Simulation summary

| compound | space group | system | method | remark | result | experiment |
|---|---|---|---|---|---|---|
| 1T-PtSSe | - | 2D slab, 2-layer-thick film | PBE+D3(BJ) | doubtful | conduction band minimum below the vacuum level 5.32 eV | - |
| IrNiGe2 | P21/m | (010) surface, 5.4 Å film | DFT (PBE) | - | DOS near E$_F$ (about ±0.2 eV) 0.482 states/eV per atom | - |
| Mo$_2$Se$_3$Te | P3m1 | $\mathrm{Br_{Se}}$ (site 1 of 3), (0001)-oriented, in-plane biaxial strain of -3%, 1 of 12 sites doped | r2SCAN meta-GGA | doubtful: it includes the strain energy of another functional's geometry | substitutional energy 1.20 eV | - |
| Sc$_4$AlCu$_3$ | Im$\bar{3}$m | - | DFT (PBE) | - | atomic volume 18.0 Å3/atom | - |
| tetragonal TlInSe2 | I4/mcm | (101) surface, 10.4 Å film | DFT-LDA | - | calculated lowest direct band-gap energy E$_{dir}$ 1.312 eV | bulk TlInSe2 (TlSe type, I4/mcm): smallest direct gap = 1.36 eV (single crystal, forbidden direct transition fit, optical absorption) |
| B2 TiRu | Pm$\bar{3}$m | (110) face, 10.9 Å thick | DFT (PBE) | - | γ$_{surf}$ 2.53 J/m2 | - |
| RbFe2Bi2 | I4/mmm | - | DFT (PBEsol) | - | net spin moment 0.89 μB/atom | - |
| HfVO$_4$ | Pc | - | DFT (PBE) | - | atomic volume 10.8 Å3/atom | - |
| CuZnO2 | P3m1 | - | DFT (PBEsol) | - | atomic volume 11.5 Å3/atom | - |
| FeOCl-type HfNCl | - | 2D slab, 1-layer | PBE0@PBE | - | IP 7.19 eV | - |
| VSn$_2$S$_6$ | C2/m | 2D slab, 1-layer | DFT-LDA | - | work function Φ 6.21 eV | - |
| ZrTi$_3$Si$_8$ | Amm2 | - | r2SCAN meta-GGA | - | DOS near E$_F$ (about ±0.4 eV) 0.259 states/eV per atom | - |